Computed values

## Ga₃AgBa (#107)
GGA-PBEsol results
formation enthalpy: -0.40 eV/atom

## Zr2AlO (P63/mmc)
r2SCAN+rVV10 results
average volume per atom: 15.9 Å3/atom

## GaCoNi₂O₆ (#146), +3% biaxial strain in the (0001) plane
r2SCAN meta-GGA results
largest local magnetic moment (spin contribution): 1.461 μ_B
E_strained − E_unstrained: 20.44 meV/atom
avg. in-plane stress (+ = tension): 11.97 GPa

## ordered Ga₂Si₀.₇₅Ge₀.₂₅O (#5), -1.5% biaxial strain in the (100) plane
optPBE-vdW results
density of states within about 0.4 eV of the Fermi energy: 0.101 states/eV per atom

## Hf2ZnAl (Amm2)
GGA-PBEsol results
remark: without LO-TO splitting
ω_max(Γ): 353 1/cm

## Na3VSSe3 (R3m)
PET-OMat-S+D3(BJ) (machine-learned potential) results
average volume per atom: 40.8 Å3/atom

## ordered RaSrSi₀.₅Ge₀.₅ (#115)
GGA-PBEsol results
lowest optical-branch frequency at the BZ center (negative for an imaginary mode): 28.90 1/cm

## Co5Ir (P4/mmm)
GGA-PBEsol results
remark: doubtful
E_MCA (positive: easy axis, negative: easy plane): -0.189 meV/atom
magnetocrystalline anisotropy energy density (positive for an easy axis): -2.731 MJ/m³